Relaxed structures from a DFT study of these cases:
- an N dangling bond (backed by two Si) with added H near the interface of Si3N4 on Si(001)
- an N dangling bond (backed by two Si) near the interface of Si3N4 on Si(001)

They can include metastable forms and reference structures, such as a clean host or a free molecule. Learned potentials proposed many of the starting structures, and made any amorphous part.

A periodic cell (H17N72Si163, charge +1), relaxed in r2SCAN:
252
Lattice="11.5491 0 0 0 11.5491 0 0.5542 0.4135 28.1478" pbc="T T T"
N 6.871 3.535 0.035
Si 6.567 8.954 0.034
N 11.416 5.027 0.103
N 6.57 10.643 0.129
H 0.102 6.001 0.255
N 4.043 3.936 0.468
N 4.165 0.223 0.575
Si 9.723 0.458 0.795
Si 9.929 4.56 0.974
Si 9.724 8.474 0.964
Si 2.486 3.46 1.141
Si 5.646 3.803 1.213
Si 2.556 11.525 1.235
Si 2.815 7.73 1.327
Si 5.653 11.416 1.411
Si 5.213 7.841 1.541
Si 9.968 2.373 2.223
Si 2.127 5.669 2.348
Si 9.771 6.395 2.378
Si 5.885 5.815 2.509
Si 9.633 10.205 2.49
Si 5.995 1.923 2.582
Si 2.163 9.64 2.579
Si 2.271 1.812 2.71
Si 5.716 9.678 2.933
Si 8.038 2.167 3.728
Si 0.184 6.059 3.7
Si 0.204 2.153 3.79
Si 7.874 6.056 3.771
Si 0.097 9.89 3.767
Si 3.966 5.778 3.891
Si 7.823 9.857 3.954
Si 4.148 1.937 4.059
Si 3.838 9.745 4.221
Si 0.179 4.117 5.117
Si 7.928 4.086 5.121
Si 0.163 7.933 5.144
Si 0.162 0.231 5.198
Si 7.892 0.278 5.23
Si 7.85 7.893 5.244
Si 4.043 3.935 5.309
Si 3.949 7.705 5.323
Si 4.002 0.128 5.5
Si 9.826 4.065 6.522
Si 9.806 0.186 6.602
Si 2.058 4.04 6.569
Si 6.02 4.039 6.564
Si 5.929 7.848 6.602
Si 2.015 7.86 6.614
Si 9.805 7.87 6.553
Si 2.007 0.212 6.691
Si 6.011 0.193 6.686
Si 9.806 2.154 7.921
Si 9.806 5.96 7.938
Si 2.032 2.162 7.99
Si 5.971 2.152 7.982
Si 2.048 5.945 7.963
Si 5.963 5.94 7.962
Si 2.062 9.78 7.979
Si 5.968 9.764 7.977
Si 9.801 9.778 7.954
Si 4.002 2.164 9.294
Si 7.904 2.157 9.317
Si 11.701 5.947 9.341
Si 4.004 5.969 9.284
Si 7.886 5.959 9.314
Si 7.88 9.747 9.341
Si 4.013 9.782 9.305
Si 11.679 2.159 9.353
Si 11.707 9.755 9.354
Si 4.011 0.194 10.59
Si 7.882 0.19 10.603
Si 11.712 0.184 10.632
Si 3.991 4.082 10.673
Si 7.873 4.072 10.711
Si 11.7 4.071 10.74
Si 7.866 7.83 10.74
Si 4.01 7.857 10.696
Si 11.721 7.836 10.752
Si 5.939 0.233 11.921
Si 2.103 0.208 11.96
Si 5.909 4.098 12.032
Si 9.788 11.685 11.971
Si 2.099 4.094 12.08
Si 9.782 4.085 12.099
Si 2.118 7.837 12.124
Si 5.911 7.834 12.098
Si 9.788 7.797 12.117
Si 2.128 2.121 13.329
Si 5.87 2.141 13.299
Si 9.791 2.068 13.274
Si 2.073 9.86 13.336
Si 5.971 9.875 13.267
Si 9.794 9.777 13.358
Si 2.128 5.936 13.591
Si 5.875 5.917 13.552
Si 9.792 5.934 13.598
Si 7.826 2.033 14.542
Si 11.725 2.037 14.591
Si 4.056 10.011 14.596
Si 7.844 9.751 14.685
Si 11.71 9.786 14.725
Si 4.006 2.225 14.769
Si 7.795 5.867 14.928
Si 11.759 5.936 14.987
Si 4.015 5.916 15.098
Si 7.859 11.724 15.926
Si 4.138 8.18 15.959
Si 11.643 11.742 16.013
Si 4.019 0.318 16.08
Si 7.866 3.76 16.08
Si 11.72 3.805 16.094
Si 7.764 7.891 16.146
Si 11.837 7.988 16.249
Si 3.997 3.822 16.567
H 9.592 9.804 17.121
Si 9.688 0.694 17.295
Si 9.801 3.17 17.281
Si 9.734 8.32 17.322
Si 2.39 8.68 17.394
Si 6.015 11.681 17.442
Si 2.019 11.802 17.401
Si 5.9 8.591 17.518
Si 6.172 3.228 17.645
Si 1.817 3.327 17.728
N 5.945 10.154 18.096
N 2.132 10.255 18.237
N 6.274 1.567 18.448
N 1.641 1.652 18.468
N 2.776 7.44 18.551
H 6.366 6.644 18.745
N 5.658 7.374 18.734
N 9.817 4.009 18.867
N 6.658 4.347 18.94
N 1.346 4.538 18.932
H 11.59 7.195 18.895
N 4.026 5.103 19.433
Si 4.19 6.838 19.413
N 11.161 9.904 19.398
Si 9.949 11.165 19.41
Si 1.358 7.342 19.543
Si 9.843 8.732 19.63
Si 8.236 4.078 19.667
Si 11.344 4.258 19.757
Si 1.266 10.159 19.783
Si 0.806 1.38 20.049
N 10.697 0.887 20.213
Si 6.431 1.69 20.218
Si 5.381 4.312 20.19
N 8.814 10.097 20.166
Si 2.479 4.901 20.267
H 10.072 1.661 20.412
N 1.643 8.744 20.547
N 7.843 2.624 20.602
N 5.122 2.715 20.699
N 0.531 2.938 20.655
N 1.747 6.34 20.817
N 1.618 11.545 20.795
H 6.227 8.833 20.872
H 4.027 10.258 20.866
N 9.323 7.767 20.99
N 8.407 5.053 21.082
N 4.159 7.175 21.185
N 10.964 5.07 21.268
N 6.008 0.575 21.508
Si 2.587 7.732 21.531
H 6.517 5.822 21.594
Si 8.373 9.232 21.609
N 5.795 5.115 21.665
Si 9.608 6.156 21.68
N 6.648 9.236 21.711
N 3.102 4.383 21.815
N 4.009 10.402 21.878
Si 11.264 3.491 22.043
Si 8.316 3.591 21.987
Si 4.901 1.804 22.155
Si 4.297 5.714 22.214
Si 2.676 11.478 22.226
Si 5.725 10.578 22.281
N 3.186 1.582 22.361
N 9.8 2.774 22.373
H 11.604 8.776 22.501
Si 2.519 3.112 22.835
H 11.037 11.568 22.801
N 11.32 7.977 23.056
N 2.422 8.083 23.117
N 0.834 3.043 23.217
N 8.973 9.534 23.249
N 9.302 6.416 23.418
N 8.006 3.808 23.7
N 5.454 2.035 23.817
Si 9.829 8.081 23.836
N 2.114 10.843 23.803
N 10.906 11.522 23.811
N 8.237 0.942 23.857
Si 9.118 2.413 23.896
N 4.228 5.95 23.92
Si 1.117 7.433 23.936
N 6.07 10.819 23.997
N 1.368 5.79 24.092
H 4.451 7.927 24.235
Si 9.242 11.079 24.18
Si 2.683 9.251 24.316
Si 6.601 0.881 24.438
N 3.093 3.53 24.377
H 0.602 5.275 24.514
Si 8.399 5.327 24.472
Si 2.835 5.205 24.745
N 4.315 8.823 24.694
Si 11.995 2.745 24.839
Si 0.815 11.54 24.77
N 7.052 6.302 24.887
Si 5.504 5.642 25.019
N 10.287 2.512 25.07
Si 4.479 2.798 25.067
N 1.423 8.435 25.331
Si 5.571 9.772 25.281
N 1.304 1.487 25.534
N 10.112 8.392 25.563
N 5.25 4.14 25.794
N 11.953 4.084 25.906
N 8.828 10.839 25.862
N 9.119 4.887 26.01
N 11.904 10.714 26.146
N 6.59 1.005 26.186
Si 10.312 3.725 26.245
N 3.937 1.733 26.317
N 6.997 8.842 26.287
Si 11.678 9.035 26.261
Si 6.779 7.077 26.444
Si 8.835 9.225 26.355
N 2.822 5.338 26.489
N 4.766 10.578 26.524
N 5.203 6.521 26.575
Si 2.317 1.719 26.936
Si 5.049 0.634 26.996
H 4.04 10.041 26.979
Si 8.015 11.94 27.028
Si 4.451 5.064 27.07
Si 1.425 4.577 27.158
H 10.257 3.267 27.634
Si 8.59 5.088 27.676
N 7.797 6.587 27.696
Si 12.011 11.075 27.822
N 9.043 1.331 27.908
N 2.065 3.182 27.94
H 2.983 8.325 28.046
N 11.615 9.25 28.032
N 2.046 11.888 27.998
H 7.76 2.979 28.121
H 8.395 7.315 28.075
N 8.851 9.005 28.068

A periodic cell (H17N72Si163, charge +1), relaxed in HSE06:
252
Lattice="11.5491 0 0 0 11.5491 0 0.5542 0.4135 28.1478" pbc="T T T"
N 6.872 3.537 0.038
Si 6.566 8.95 0.034
N 11.418 5.019 0.109
N 6.55 10.638 0.123
H 0.09 5.994 0.261
N 4.048 3.952 0.466
N 4.155 0.233 0.571
Si 9.712 0.457 0.81
Si 9.931 4.548 0.977
Si 9.725 8.479 0.962
Si 2.493 3.47 1.143
Si 5.647 3.803 1.216
Si 2.549 11.527 1.233
Si 2.818 7.719 1.343
Si 5.637 11.409 1.412
Si 5.213 7.828 1.548
Si 9.963 2.363 2.224
Si 2.126 5.655 2.348
Si 9.772 6.385 2.37
Si 5.885 5.804 2.515
Si 9.632 10.2 2.491
Si 5.987 1.911 2.576
Si 2.165 9.637 2.577
Si 2.267 1.808 2.702
Si 5.706 9.669 2.932
Si 8.03 2.147 3.726
Si 0.18 6.038 3.702
Si 0.198 2.133 3.79
Si 7.875 6.038 3.771
Si 0.099 9.865 3.773
Si 3.962 5.757 3.89
Si 7.817 9.832 3.953
Si 4.142 1.914 4.057
Si 3.83 9.715 4.229
Si 0.172 4.091 5.113
Si 7.919 4.063 5.115
Si 0.159 7.902 5.148
Si 0.157 0.206 5.195
Si 7.883 0.252 5.225
Si 7.84 7.868 5.244
Si 4.038 3.909 5.302
Si 3.931 7.675 5.329
Si 3.993 0.105 5.497
Si 9.814 4.034 6.516
Si 9.797 0.155 6.598
Si 2.052 4.001 6.563
Si 6.01 4.006 6.561
Si 2.001 7.806 6.634
Si 5.916 7.808 6.604
Si 9.795 7.833 6.555
Si 2 0.175 6.692
Si 6.001 0.16 6.685
Si 9.793 2.124 7.913
Si 9.789 5.919 7.938
Si 9.787 9.743 7.949
Si 2.023 2.125 7.988
Si 5.962 2.12 7.979
Si 2.029 5.88 7.983
Si 5.949 5.897 7.966
Si 2.045 9.738 7.979
Si 5.953 9.727 7.973
Si 3.992 2.118 9.295
Si 7.892 2.117 9.316
Si 11.664 2.116 9.345
Si 3.993 5.906 9.3
Si 7.868 5.905 9.32
Si 3.999 9.736 9.304
Si 7.864 9.705 9.336
Si 11.67 5.867 9.357
Si 11.69 9.712 9.355
Si 3.994 11.695 10.591
Si 7.868 11.698 10.598
Si 11.685 11.699 10.625
Si 3.976 4.016 10.701
Si 7.852 4.019 10.729
Si 3.994 7.806 10.695
Si 7.854 7.782 10.733
Si 11.712 7.77 10.732
Si 11.642 3.988 10.78
Si 2.077 0.18 11.945
Si 5.927 0.181 11.916
Si 9.767 11.625 11.97
Si 5.899 4.023 12.069
Si 2.062 4.058 12.086
Si 9.787 7.704 12.084
Si 2.097 7.801 12.116
Si 5.899 7.782 12.091
Si 9.715 3.945 12.171
Si 2.057 2.084 13.329
Si 5.836 2.054 13.348
Si 9.835 9.688 13.301
Si 2.058 9.836 13.316
Si 5.979 9.825 13.263
Si 9.651 1.909 13.406
Si 9.788 5.849 13.587
Si 2.108 5.906 13.595
Si 5.862 5.871 13.555
Si 4.042 10.008 14.54
Si 11.657 1.979 14.605
Si 7.912 9.546 14.588
Si 3.939 2.268 14.747
Si 11.703 9.739 14.712
Si 7.658 1.73 14.763
Si 7.802 5.725 14.891
Si 11.74 5.893 14.993
Si 4.002 5.931 15.094
Si 3.837 0.337 16.013
Si 4.118 8.227 15.956
Si 11.575 11.683 16.02
Si 7.851 3.639 16.08
Si 11.703 3.756 16.096
Si 7.849 7.73 16.114
Si 7.849 11.21 16.194
Si 11.848 7.957 16.252
Si 3.969 3.86 16.561
H 9.591 9.757 17.112
Si 9.655 0.632 17.342
Si 9.79 3.12 17.299
Si 9.764 8.273 17.335
Si 6.024 8.675 17.262
N 6.553 10.445 17.333
Si 1.908 0.256 17.395
Si 5.673 0.34 17.445
Si 2.364 8.712 17.383
Si 6.146 3.331 17.637
Si 1.809 3.329 17.731
N 2.129 10.282 18.246
N 6.21 1.621 18.431
N 1.613 1.66 18.463
N 2.794 7.483 18.532
N 5.628 7.848 18.775
N 9.84 4.012 18.854
N 6.683 4.387 18.938
N 1.388 4.556 18.937
H 11.623 7.231 18.895
H 6.463 7.603 19.3
N 4.104 5.232 19.405
Si 4.239 6.991 19.397
N 11.17 9.893 19.433
Si 9.967 11.155 19.445
Si 1.394 7.383 19.54
Si 9.852 8.729 19.645
Si 8.263 4.104 19.652
Si 11.372 4.276 19.752
Si 1.277 10.183 19.793
Si 0.805 1.392 20.053
N 10.706 0.881 20.242
Si 6.441 1.75 20.227
Si 5.42 4.389 20.188
Si 2.546 4.975 20.227
N 8.812 10.089 20.165
H 10.083 1.649 20.468
N 1.687 8.777 20.544
N 7.868 2.646 20.574
N 0.53 2.951 20.642
N 5.147 2.781 20.697
N 1.788 6.38 20.811
N 1.633 11.57 20.796
H 4.012 10.249 20.908
N 9.309 7.774 20.998
H 6.153 8.789 21.013
N 8.431 5.067 21.073
N 4.205 7.244 21.179
N 10.982 5.092 21.256
N 6.004 0.617 21.488
Si 2.618 7.769 21.532
H 6.581 5.842 21.636
Si 8.381 9.245 21.624
N 5.826 5.172 21.668
Si 9.626 6.17 21.692
N 6.654 9.283 21.744
N 3.149 4.423 21.772
N 4.023 10.448 21.906
Si 11.276 3.511 22.031
Si 8.343 3.606 21.975
Si 4.909 1.851 22.153
Si 4.323 5.758 22.207
Si 2.682 11.521 22.236
N 3.197 1.627 22.334
Si 5.733 10.629 22.305
N 9.816 2.78 22.355
H 11.61 8.792 22.513
Si 2.536 3.163 22.805
H 11.031 11.593 22.809
N 11.326 7.979 23.046
N 2.433 8.114 23.114
N 0.856 3.088 23.198
N 8.99 9.553 23.247
N 9.31 6.43 23.421
N 8.032 3.822 23.68
N 5.462 2.058 23.812
Si 9.84 8.097 23.838
N 2.112 10.882 23.798
N 10.903 11.547 23.817
N 8.246 0.966 23.865
Si 9.141 2.429 23.888
N 4.243 5.979 23.911
Si 1.13 7.458 23.935
N 6.082 10.857 24.008
N 1.391 5.819 24.094
H 4.444 7.956 24.249
Si 9.245 11.098 24.194
Si 2.686 9.291 24.312
N 3.106 3.559 24.352
Si 6.612 0.912 24.456
H 0.634 5.306 24.536
Si 8.412 5.333 24.477
Si 2.855 5.228 24.747
N 4.317 8.862 24.686
Si 12.025 2.784 24.824
Si 0.811 11.573 24.775
N 7.063 6.304 24.888
N 10.319 2.549 25.044
Si 5.51 5.658 25.019
Si 4.478 2.813 25.064
N 1.419 8.477 25.315
Si 5.581 9.795 25.288
N 1.315 1.516 25.524
N 10.115 8.419 25.555
N 5.244 4.157 25.784
N 11.971 4.117 25.893
N 8.814 10.851 25.862
N 9.126 4.886 26.009
N 11.898 10.746 26.146
N 6.59 1.03 26.196
Si 10.334 3.74 26.243
N 3.939 1.746 26.307
N 6.997 8.85 26.28
Si 11.675 9.069 26.256
Si 6.789 7.083 26.444
Si 8.832 9.239 26.357
N 2.832 5.353 26.487
N 4.77 10.597 26.521
N 5.211 6.53 26.565
Si 2.321 1.733 26.939
Si 8.006 0.396 27.044
Si 5.049 0.65 27.001
H 4.056 10.054 26.985
Si 4.457 5.075 27.071
Si 1.437 4.588 27.161
H 10.286 3.243 27.619
Si 8.592 5.084 27.678
N 7.807 6.589 27.69
Si 12.001 11.095 27.827
N 9.037 1.33 27.916
N 2.078 3.195 27.934
N 11.607 9.273 28.02
N 2.039 11.902 27.993
H 7.767 2.984 28.132
H 8.402 7.318 28.071
H 2.989 8.31 28.061
N 8.848 9.007 28.062

A periodic cell (H17N72Si163, charge -1), relaxed in HSE06:
252
Lattice="11.5491 0 0 0 11.5491 0 0.5542 0.4135 28.1478" pbc="T T T"
N 6.871 3.528 0.039
Si 6.557 8.937 0.023
N 11.413 5.004 0.109
N 6.549 10.624 0.118
H 0.099 5.975 0.264
N 4.045 3.94 0.467
N 4.154 0.213 0.568
Si 9.706 0.451 0.797
Si 9.925 4.546 0.978
Si 9.716 8.471 0.96
Si 2.49 3.458 1.142
Si 5.645 3.797 1.214
Si 2.548 11.516 1.232
Si 2.822 7.721 1.348
Si 5.641 11.402 1.405
Si 5.215 7.829 1.552
Si 9.961 2.361 2.218
Si 2.13 5.656 2.349
Si 9.774 6.386 2.369
Si 5.888 5.804 2.512
Si 9.633 10.202 2.482
Si 5.987 1.909 2.574
Si 2.169 9.64 2.583
Si 2.269 1.803 2.703
Si 5.715 9.674 2.931
Si 8.031 2.157 3.726
Si 0.186 6.052 3.702
Si 0.199 2.145 3.787
Si 7.878 6.049 3.772
Si 0.101 9.881 3.77
Si 3.969 5.77 3.89
Si 7.825 9.848 3.953
Si 4.145 1.928 4.058
Si 3.843 9.737 4.227
Si 0.179 4.106 5.112
Si 7.927 4.076 5.118
Si 0.167 7.924 5.143
Si 0.163 0.223 5.197
Si 7.891 0.268 5.229
Si 7.852 7.886 5.242
Si 4.045 3.926 5.305
Si 3.949 7.699 5.321
Si 4.004 0.124 5.501
Si 9.824 4.057 6.521
Si 9.806 0.178 6.604
Si 2.06 4.031 6.567
Si 6.019 4.031 6.565
Si 2.02 7.847 6.617
Si 5.929 7.839 6.602
Si 9.807 7.86 6.554
Si 2.009 0.203 6.694
Si 6.012 0.186 6.691
Si 9.807 2.149 7.921
Si 9.806 5.951 7.938
Si 5.975 2.148 7.987
Si 2.034 2.154 7.993
Si 2.049 5.932 7.965
Si 5.965 5.933 7.964
Si 2.063 9.768 7.981
Si 5.969 9.755 7.98
Si 9.801 9.768 7.956
Si 4.005 2.156 9.302
Si 7.906 2.15 9.325
Si 11.703 5.937 9.341
Si 4.005 5.96 9.292
Si 7.884 5.952 9.319
Si 7.88 9.739 9.348
Si 4.015 9.775 9.313
Si 11.679 2.151 9.355
Si 11.71 9.745 9.358
Si 4.013 0.187 10.603
Si 7.885 0.184 10.613
Si 11.709 0.175 10.633
Si 3.994 4.074 10.688
Si 7.876 4.069 10.721
Si 11.699 4.064 10.742
Si 4.012 7.848 10.709
Si 7.866 7.821 10.751
Si 11.721 7.82 10.756
Si 5.944 0.221 11.935
Si 2.098 0.202 11.963
Si 9.792 11.671 11.977
Si 2.094 4.087 12.088
Si 5.913 4.088 12.051
Si 9.787 4.074 12.105
Si 2.114 7.836 12.13
Si 5.913 7.834 12.116
Si 9.79 7.787 12.12
Si 2.128 2.113 13.341
Si 5.874 2.13 13.32
Si 9.789 2.058 13.279
Si 2.081 9.859 13.346
Si 5.97 9.873 13.301
Si 9.787 9.761 13.37
Si 2.13 5.929 13.6
Si 5.879 5.913 13.571
Si 9.789 5.923 13.609
Si 7.84 2.006 14.55
Si 11.719 2.024 14.595
Si 4.044 10.02 14.607
Si 7.86 9.74 14.702
Si 11.707 9.781 14.72
Si 4 2.2 14.774
Si 7.802 5.865 14.947
Si 11.756 5.936 14.994
Si 4.012 5.926 15.109
Si 4.157 8.196 15.986
Si 7.818 11.713 15.96
Si 11.643 11.729 16.027
Si 4.03 0.315 16.127
Si 7.859 3.741 16.082
Si 11.714 3.794 16.096
Si 7.745 7.887 16.189
Si 11.844 7.99 16.261
Si 3.996 3.805 16.558
H 9.623 9.811 17.124
Si 9.68 0.675 17.275
Si 9.794 3.147 17.28
Si 9.74 8.321 17.309
Si 2.386 8.684 17.387
Si 2.011 11.794 17.383
Si 5.896 8.618 17.545
Si 6.008 11.644 17.456
Si 6.167 3.195 17.649
Si 1.815 3.312 17.724
N 5.949 10.148 18.183
N 2.137 10.253 18.242
N 1.643 1.649 18.469
N 6.27 1.559 18.463
N 2.771 7.436 18.551
H 6.348 6.632 18.726
N 5.651 7.369 18.744
N 9.811 3.99 18.871
N 6.652 4.331 18.94
N 1.341 4.526 18.935
H 11.582 7.2 18.888
N 4.019 5.1 19.437
Si 4.184 6.837 19.407
N 11.171 9.892 19.396
Si 9.962 11.154 19.387
Si 1.355 7.344 19.53
Si 9.857 8.725 19.622
Si 8.229 4.065 19.665
Si 11.338 4.244 19.752
Si 1.274 10.155 19.767
Si 0.809 1.372 20.031
N 10.706 0.873 20.205
Si 6.42 1.695 20.21
Si 5.378 4.309 20.186
N 8.84 10.088 20.168
Si 2.472 4.904 20.258
H 10.082 1.649 20.385
N 1.638 8.739 20.547
N 7.831 2.626 20.614
N 5.116 2.718 20.713
N 0.524 2.927 20.654
N 1.732 6.337 20.811
H 6.268 8.916 20.811
N 1.622 11.541 20.79
H 4.019 10.24 20.878
N 9.333 7.765 20.997
N 8.403 5.05 21.08
N 4.144 7.164 21.186
N 10.955 5.057 21.267
N 6.005 0.587 21.517
Si 2.574 7.72 21.522
H 6.502 5.826 21.581
Si 8.386 9.236 21.597
N 5.789 5.114 21.661
Si 9.604 6.151 21.676
N 6.66 9.26 21.689
N 3.09 4.383 21.812
N 4.012 10.409 21.884
Si 11.258 3.482 22.034
Si 8.314 3.591 21.984
Si 4.898 1.804 22.158
Si 4.286 5.706 22.2
Si 2.672 11.48 22.213
Si 5.729 10.587 22.271
N 3.183 1.582 22.364
N 9.795 2.768 22.373
H 11.601 8.716 22.453
Si 2.512 3.111 22.826
H 11.02 11.58 22.805
N 11.317 7.96 23.062
N 2.414 8.079 23.112
N 0.83 3.047 23.213
N 8.972 9.533 23.248
N 9.289 6.414 23.417
N 8.011 3.803 23.7
N 5.447 2.027 23.824
Si 9.823 8.079 23.825
N 2.102 10.846 23.793
N 10.894 11.53 23.813
N 8.234 0.94 23.871
Si 9.119 2.41 23.894
N 4.225 5.94 23.913
Si 1.117 7.43 23.939
N 6.073 10.811 23.993
N 1.371 5.79 24.11
H 4.433 7.931 24.229
Si 9.235 11.073 24.183
Si 2.671 9.258 24.3
Si 6.595 0.872 24.439
N 3.085 3.52 24.375
H 0.611 5.274 24.538
Si 8.4 5.319 24.471
Si 2.839 5.195 24.745
N 4.302 8.827 24.688
Si 11.998 2.747 24.834
Si 0.806 11.542 24.763
N 7.047 6.281 24.893
Si 5.494 5.632 25.014
N 10.292 2.519 25.063
Si 4.469 2.785 25.067
N 1.414 8.445 25.323
Si 5.565 9.767 25.273
N 1.3 1.485 25.532
N 10.106 8.394 25.553
N 5.234 4.132 25.79
N 11.955 4.081 25.906
N 8.813 10.828 25.861
N 9.121 4.883 26.011
N 11.894 10.72 26.139
N 6.58 0.993 26.186
Si 10.314 3.722 26.247
Si 11.666 9.044 26.249
N 3.931 1.718 26.313
N 6.989 8.828 26.281
Si 6.773 7.062 26.441
Si 8.826 9.216 26.351
N 2.82 5.329 26.49
N 4.763 10.565 26.52
N 5.197 6.509 26.565
Si 2.314 1.71 26.936
Si 5.043 0.619 26.995
H 4.036 10.027 26.967
Si 8.001 11.925 27.031
Si 4.446 5.054 27.068
Si 1.427 4.563 27.162
H 10.255 3.242 27.629
Si 8.588 5.078 27.676
N 7.789 6.576 27.694
Si 11.994 11.078 27.816
N 9.024 1.315 27.909
N 2.073 3.174 27.938
N 11.598 9.258 28.018
N 2.033 11.882 27.996
H 7.762 2.974 28.13
H 8.386 7.308 28.067
H 2.992 8.317 28.068
N 8.84 8.99 28.06
